Computed values

PBE predicts that a (001) slab of orthorhombic SrCuO₂ (Cmcm) (4.0 Å thin film) has an electron affinity (EA) of 3.78 eV.

PBE predicts that the (11-20) surface of BiRuO3 (R3c) (8.7 Å film) has an electron work function of 4.58 eV.

r2SCAN+rVV10 gives a (010) slab of orthorhombic TiTaNbMo₃ (Cmm2) (4.5 Å thin film) an electron work function of 4.67 eV.

PBEsol gives HfSnSi2O8 (I-4m2) a mean atomic volume of 10.7 Å3/atom.